Computed values

rev-vdW-DF2//r2SCAN+rVV10 run on amorphous SiO2 with 4.1 OH/nm², full inhibitor layer of 1,2,4-triazole (bound by triazole + OH* → C2H2N3* + H2O), 3.4 molecules per nm² in a 1.45 nm² surface cell (remark: r2SCAN+rVV10 missed its lab check on layers' densities and losses; one patch of a glass that a learned potential made; the full layer is unfavourable at 200 °C and 100 Pa; the slab has a lower form; this layer may not form) finished: average ΔE of reaction per molecule = 0.48 eV, ΔE_rxn for re-adsorbing the most weakly bound molecule = 0.63 eV
ωB97M-V//ωB97X-D3(BJ) run on gaseous SiH2Br, name: bromosilyl radical (remark: not checked against measurements) finished: vertical ionization energy = 8.60 eV, EA (vertical) = 1.31 eV, EA_adiab = 2.07 eV, first VDE of the corresponding monoanion = 2.69 eV
CCSD(T)-corrected RPA+rSE//r2SCAN+rVV10 run on SiMe3(NMe2) adsorbed on β-Si3N4(0001) with 6.0 F and 6.0 NH per nm², 0.67 intact molecules per nm² (remark: not checked against measurements) finished: adsorption energy (negative if bound) = -0.43 eV
r2SCAN+rVV10 run on hydrogenated amorphous silicon carbide (SiC:H) with 42% H (modelled as Si40C44H60), one CO2 molecule (remark: not checked against measurements; the glass is a bond-switching model; for the intact gas, which may also react with the glass) finished: insertion energy at the most favorable site (from the gas phase, negative when bound, median across 5 cells) = -0.23 eV, ZPE-corrected solution energy at the most stable site (relative to the free gas, negative if bound, median of 5 cells) = -0.20 eV